DFT results

Within RPBE ΔSCF on r2SCAN+rVV10 geometries, a C atom (in C9H9O3Ru; bonded to 3 C and Ru; one of 2 alike) of the adsorbed product of the step Ru(dmbd)(CO)3 → C9H9O3Ru* + H* (Ru(dmbd)(CO)3 dissociates at a C-H bond of one of the diene's methyls; dmbd = 2,3-dimethylbutadiene) on Ru(0001), with a quarter layer of O in hcp hollows (2×2) (coverage 0.99 per nm²) (remark: not checked against measurements; the product may have lower forms) is found to have a core-level C 1s binding-energy shift (relative to C bonded to 3 C and Ru in gaseous Ru(dmbd)(CO)3, after adding the adsorbate-free surface's work function) of -1.20 eV. Within r2SCAN ΔSCF on r2SCAN+rVV10 geometries, an O atom (in C2H2F3O2; bonded to C, and to Si of the surface) of reacted CF3COOH (turned into C2H2F3O2 (with H from the slab, on Si)) on hydrogen-passivated Si₀.₅Ge₀.₅(100)-2×1 surface (one H on each dimer atom) (coverage 0.82 × 10¹⁴ cm⁻²) (remark: not checked against measurements; one random arrangement of the alloy; other products may be lower) is found to have an E_B(O 1s) − E_B(O 1s, O bonded to C in CF₃COOH gas) of -2.59 eV, an O 1s initial-state shift vs. C-bound O in CF₃COOH(g) of -0.09 eV and a final-state relaxation contribution to the O 1s chemical shift from oxygen bonded to carbon in the free CF₃COOH molecule of -2.50 eV. bare Pd(111) was studied in r2SCAN+rVV10, where its workfunction equals 5.33 eV. Within transition-state theory on r2SCAN+rVV10, the reaction Mo(NMe2)3* + H2 → MoH(NMe2)2* + HNMe2 on surface product of Mo(NMe2)4 + O-H* → O-Mo(NMe2)3* + NHMe2 on a-Al₂O₃ with 7.2 OH sites per square nanometer (1.11 nm² surface unit cell, gas-phase pressure of 10 Pa) (remark: not checked against measurements; a spin crossing wasn't calculated; a structure isn't fully relaxed; one patch of a glass that a learned potential made; the path was followed in a higher electronic state; the precursor's own reaction is doubtful; the slab has a lower form) is found to have a log10 k_r (reverse reaction, k_r in s⁻¹) at 250 °C of 1.6 and a log10 of the reaction probability per surface collision at 250 °C of -8.0. Reacted HNEtMe (turned into C3H10N (with H from the slab, with no bond to the surface)) on α-cristobalite SiO2(101) with 4.9 single silanols per nm² (coverage 0.61 per nm²) was studied in r2SCAN on r2SCAN+rVV10 geometries (remark: other products may be lower), where its adsorbate-induced vacuum level shift relative to the adsorbate-free surface equals -0.74 eV. Within LAK on r2SCAN geometries, an In atom (bonded to 5 O; 3.21 Å from the defect) at interstitial H (charge +1; as a hydroxyl; nearest metals Zn at 2.7 Å, In at 2.7 Å, In at 2.9 Å, Zn at 3.0 Å and In at 3.2 Å) in amorphous InZnO_x (In/Zn = 2/1) (remark: such values missed their lab check, which had only other elements; a learned potential made the glass) is found to have a ¹¹⁵In nuclear quadrupole coupling constant (C_Q) of 208 MHz. HI adsorbed on H-terminated Si(100)-(2×1) with one H per dimer atom (not dissociated, surface concentration 0.85E14 cm-2) was studied in r2SCAN+rVV10 (remark: not checked against measurements), where its energy of adsorption, negative when adsorption is favorable equals -0.16 eV. Within rev-vdW-DF2//r2SCAN+rVV10, the reaction [C5H7O2]* + AlMe2(OiPr) → Me* + [C5H7O2]AlMe(OiPr)* (AlMe2(OiPr) = isopropoxodimethylaluminium) at a full inhibitor layer of acetylacetone (enol) (bound by Hacac → C5H7O2* + ½ H2; 2.7 per nm²) on bare Cu(111) (1.48 nm² cell) (remark: not checked against measurements; a product has no bond to the surface, and might desorb) is found to have a ΔE, separated reactants → adsorbed products of -2.25 eV. Within harmonic transition-state theory on optB88-vdW//rev-vdW-DF2, the reaction of adsorbed Al(CH₃)₂ with adsorbed TiF₄ to give adsorbed Al(CH₃)₂F and adsorbed TiF₃ on Al-terminated γ-TiAl(110) (remark: the same calculation in rev-vdW-DF2 missed its lab check on barriers) is found to have a log10 of the forward rate constant in s⁻¹ at 200 °C, per site at unit coverages of 7.2, a log10 of the forward rate constant in s⁻¹ at 300 °C, per site at unit coverages of 8.0, a log10 of the forward rate constant in s⁻¹ at 400 °C, per site at unit coverages of 8.6 and a log₁₀(k_−1/s⁻¹), reverse step, per site with θ = 1 for each reacting adsorbate, T = 300 °C of 11.2. the third transition state in the aqueous cleavage of the Si-N bond of Si(NHSiH3)3-NH2 (a cluster model of silicon nitride) by OH⁻ with N(CH3)4⁺ (3 further explicit waters, etchant at 1 mol/L, its parts already together, associative path; at this point: Si-N breaks) was studied in B3LYP-D4/C-PCM, where its d(Si–N) for the bond to the leaving group equals 2.435 angstrom and its unsigned wavenumber of the imaginary mode equals 101 1/cm. A surface Al atom (bonded to 6 Ni and 4 Al, and to Cl of the adsorbate; 0.1 Å above the adsorbate-free surface's top heavy atom; one of 4 alike) beside intact adsorbed TaCl5 on pristine NiAl (110) facet (coverage 1.08 × 10¹⁴ cm⁻²) was studied in r2SCAN ΔSCF on r2SCAN+rVV10 geometries (remark: its lab check passed, but had no case like this), where its Al 2p3/2 binding energy shift relative to the substrate peak equals 0.43 eV, its initial-state Al 2p3/2 chemical shift referenced to the substrate signal equals 0.54 eV and its core-hole screening contribution to the Al 2p3/2 BE shift relative to the substrate signal equals -0.11 eV. Within HSE06 ΔSCF on r2SCAN geometries, an O atom (neighbours Zn at 1.91 Å (which has 4 O), In at 2.06 Å (5 O), In at 2.20 Å (6 O), Zn at 2.26 Å (5 O)) in amorphous In-Ga-Zn oxide (In:Ga:Zn = 5:1:6) (defect-free, quenched sample 2) (remark: not checked against measurements; a learned potential made the glass) is found to have an O 1s binding energy relative to the average for oxygen in the defect-free film of -0.29 eV. a single interstitial Cu atom in a-HfAl₂O₅ (charge state -1, ground-state site in each structural model, averaged over models) was studied in r²SCAN (remark: this method missed its lab check; a learned potential made the glass), where its distance from Cu to its nearest neighbor equals 2.09 angstrom. An In atom (bonded to 6 O at 2.11 to 2.31 Å) in reduced-density amorphous InGaZnO₄ (ρ = 5.53 g cm⁻³) (no defects, quench #3) was studied in LAK on r2SCAN geometries (remark: such values missed their lab check, which had only other elements; a learned potential made the glass), where its ¹¹⁵In nuclear quadrupole coupling constant (C_Q) equals 129 MHz. A V_La-Ti_La pair in hexagonal La₂O₃ (in the energetically most favorable arrangement on its migration route) was studied in r²SCAN (remark: not checked against measurements), where its ΔV_rel (q = -2, E_F = E_V) equals -1.7 Å3 and its relaxation volume in charge state -2 with the Fermi level at the conduction band minimum equals -2.3 Å3. Within r2SCAN+rVV10, a free-standing (0001) film of 8 cation layers cut from layered hexagonal (P63/mmc) GaN (indexed on a 3.3 × 3.3 × 4.7 Å cell, bare) (remark: not checked against measurements) is found to have a separation of cation layers 1 and 2 (layer 1 outermost, mean of the two faces) of 2.252 angstrom, a separation of cation layers 2 and 3 (layer 1 outermost, mean of the two faces) of 2.369 angstrom, a separation of cation layers 3 and 4 (layer 1 outermost, mean of the two faces) of 2.339 angstrom and a separation of cation layers 4 and 5 (layer 1 outermost, mean of the two faces) of 2.351 angstrom. Within RPBE on rescaled r2SCAN geometries, the V_Zr–H complex in Si₂Zr in No. 63 (H coordinated by 1 Si and 1 Zr, vacancy formation energy included, H referenced to H₂ gas and removed Zr to elemental Zr) (remark: not checked against measurements; it has a very soft mode at the vacancy, so its vibrations are rough) is found to have a dissolution energy with r2SCAN zero-point correction of 4.04 eV. Within r²SCAN, C-for-Si substitution at the CSL interface of tetragonal WSi₂(110) and TiN(111) (Ti-terminated) (one impurity atom per 0.71 nm², near-coincidence match of 4:9 surface cells, in-plane rotation 0.2°, misfit accommodated by straining TiN 1.2% and 0.4%) (remark: this method missed its lab check; an idealized interface, with no sites tried inside the TiN; the conductor would break within itself first) is found to have a change in Griffith work of interfacial separation per solute atom (Rice-Wang, negative if embrittling), solute on the WSi₂ fracture surface of 0.29 eV and a change in work of separation per unit area, solute on the WSi₂ fracture surface of 0.07 J m-2. Within r2SCAN-D4/SMD//B3LYP-D4, the aqueous cleavage of the Si-Ge bond of SiH2(OH)-GeH3 (a cluster model of SiGe) by OH⁻ (3 further explicit waters, etchant at 1 mol/L, associative path) (remark: this method missed its lab check; ωB97M-V's barriers for Ge and SiGe are far above those from measured etch rates) is found to have a Gibbs free energy of activation ΔG‡ at 25 °C for the greatest climb from the reactants or any previously reached minimum of 57.3 kJ/mol and a log10(k_Eyring/s⁻¹) per bond at 25 °C with 1 mol/L etchant of 2.8. An O atom (neighbours In at 2.08 Å (which has 5 O), In at 2.17 Å (5 O), In at 2.20 Å (6 O), In at 2.43 Å (6 O); 2.42 Å from the defect) at interstitial H (charge -1; as H on metal; nearest metals In at 1.8 Å, In at 1.9 Å, Ga at 2.8 Å, Ga at 3.0 Å and Ga at 3.7 Å) in amorphous InGaO_x (In/Ga = 3/1) was studied in r²SCAN (remark: not checked against measurements; a learned potential made the glass; usually not the lowest form at this charge; without the cell's charged background, about 0.2 eV higher per unit of positive charge; with the core hole its sign may differ), where its initial-state O 1s core-level binding energy shift relative to the O average in the defect-free film equals -0.32 eV and its initial-state O 1s core-level binding energy shift relative to the same atom in the defect-free structure equals -0.73 eV. a free-standing SnO₂(100) thin film (rutile, P42/mnm, 4 cation layers) (before adsorption) was studied in LDA on r2SCAN+rVV10 geometries (remark: not checked against measurements), where its E_surf (mean of both faces) equals 1.53 J m-2, its energy relative to bulk rutile (P42/mnm) equals 727.7 meV per cation and its magnitude of the vacuum-level step across the film equals 0.00 eV. Within HISS + transition-state theory with a kT/h prefactor, V_O near the a-HfO₂/a-SiO₂ interface (0.3 Å into the amorphous HfO2 from interface 1, total charge 0, reaction: the O vacancy + H2 → 2 H on its cations) (remark: one path at one site in one model; the H2 is bound to the site; the reactants have a lower arrangement; not checked against measurements) is found to have a log10 of the forward rate constant (s⁻¹) from the ZPE-corrected barrier at 125 °C of 10.4 and a log10 of the forward rate constant (s⁻¹) from the ZPE-corrected barrier at 400 °C of 11.6. Within HSE06, an O atom (bonded to 3 Al at 1.75 to 1.98 Å; 4.5 Å from the defect's centre; 1.9 Å into the amorphous Al2O3 from the interface) at an O vacancy (charge 0; 0.6 Å into the amorphous ZrO2 from the interface) in a stack of a-ZrO₂ on a-Al₂O₃ (remark: one small model of the interface) is found to have a ground-state intrinsic atomic orbital charge q_IAO of O of -0.91 e. non-polar orthorhombic (Pbcn) HfO2 with Se on 6.25% of the anion sites (relaxed lattice, Hf₃₂O₆₀Se₄ simulation cell) was studied in r²SCAN (remark: not checked against measurements), where its smallest of the three pseudocubic lattice parameters equals 5.035 angstrom, its pseudocubic lattice parameter b_pc, with a_pc ≤ b_pc ≤ c_pc equals 5.255 angstrom and its longest pseudocubic lattice parameter equals 5.767 angstrom.